DFT results

crystal & space group & case & theory & remark & surface energy per unit area [J/m²] \\
\hline
CaTa₈C₈(010) surface & Cmmm & - & r²SCAN & - & 0.57 \\
Be4PoTe3 & P-43m & (110) surface & r²SCAN+rVV10 & - & 0.55 \\
ZnGa₄As₄S(11-23) surface & R3m & - & r²SCAN & may be polar & 0.84 \\
wurtzite manganous oxide(21-30) surface & - & - & r²SCAN+U & - & 1.12 \\
Ag₂GaO₄(101) surface & I4₁/amd & - & r²SCAN & - & 0.57 \\
Y4RhSe3 & Cmmm & (010) surface & r²SCAN & - & 0.69 \\
As₂SeS₂(100) surface & C2/m & - & r²SCAN+rVV10 & - & 0.19 \\
RbWO3 & Pm-3m & (211) surface & PBEsol & - & 0.92 \\
Li₂MgO₂(0001) surface & P-3m1 & - & r²SCAN & - & 0.55 \\
cubic HfO2 & Fm-3m & (331) surface & r²SCAN & - & 1.29 \\
ordered InAs₀.₂₅P₀.₇₅(331) surface & P-43m & - & r²SCAN+rVV10 & may be polar & 0.98 \\
HfTa₂C₃(111) surface & P4/nmm & - & r²SCAN & - & 2.01 \\
Ti₃Ir₂AlO(311) surface & Fd-3m & - & PBEsol & - & 2.51 \\
Ag₂BiBr₂F₃(001) surface & P-1 & - & r²SCAN & - & 0.11 \\
K2Hf3Pd9As3P4 & P-6 & (41-50) surface & r²SCAN+rVV10 & perhaps lowered by a distortion & 1.18 \\
LaFe3Pt2 & P6/mmm & (21-31) surface & r²SCAN & - & 1.52 \\
ordered ZnIn₀.₅Al₀.₅AsS(11-1) surface & P2₁ & - & r²SCAN & - & 0.59 \\
Ce2Os3Si & R-3m & (0001) surface, another cut & r²SCAN & - & 1.61 \\
TiVB3 & Cmcm & (111) surface & PBEsol & - & 3.65 \\
Zr3Ru2OsB3 & Pmma & (201) surface & r²SCAN & - & 2.90 \\
MnAl₂Si(21-30) surface & P6₃/mmc & - & r²SCAN & - & 1.48 \\
Ag₃CdAl₂(10-11) surface & P-6m2 & - & r²SCAN & - & 0.86 \\
Nb3B4 & Immm & (001) surface & r²SCAN & - & 3.22 \\
SrLaScSiO₆(02-21) surface & R3 & - & r²SCAN & - & 1.20 \\